First-principles data

PBEsol on HSE06 geometries run on GeO2 on Ge(001), Ge dangling bond (backed by three Ge) (charge -1; 0.6 Å into the Ge from the interface; nearest its centre are Ge at 0.0 Å, Ge at 2.5 Å and Ge at 2.5 Å) in a stack (remark: atoms' shifts narrowly missed their lab check; one small model of the interface) finished: defect-induced ΔEB(Ge 2p) (initial state, one atom 4.3 Å from the defect center, higher of 2 distinct values there) = -0.19 eV, initial-state O 1s binding energy shift due to the defect, for a single atom 4.3 Å from the defect centre = -0.20 eV, initial-state Ge 2p binding energy shift due to the defect, for a single atom 4.4 Å from the defect centre = -0.16 eV